DFT results

* Ru in P63/mmc, solute Si on the (0001) surface, unreconstructed, with the A step (close-packed, with a square microfacet), on the vicinal (01-19) surface with terraces 10.5 Å wide on average, between A and B steps in turn, one Si per 8.1 Å of step, with Si in place of a top-layer Ru atom at the step's foot: DFT (PBEsol) height above the unrelaxed step edge -2.10 Å, offset from the unrelaxed step edge towards the lower terrace 1.57 Å, shortest Si-Ru distance 2.55 Å
* Cu in Fm-3m, cubic, adsorbed atomic F on the (111) surface, stepped (557) surface, unreconstructed, close-packed {100}-faceted steps, 12.4 Å terraces, F adsorbed every 7.6 Å along the step, coordinated to 1 step-edge Cu: DFT (PBEsol) height above the unrelaxed step edge 1.51 Å, offset from the unrelaxed step edge towards the lower terrace 0.82 Å, shortest F-Cu distance 1.80 Å
* Mo in Im-3m, cubic, solute Cu on the (110) surface, (5 4 -1) vicinal slab, no reconstruction, steps ∥ [1-11], terraces 11.5 Å across, 1 step-bound Cu adatom/8.1 Å of step: DFT (PBEsol) height above the unrelaxed step edge -0.27 Å, offset from the unrelaxed step edge towards the lower terrace 2.39 Å, shortest Cu-Mo distance 2.46 Å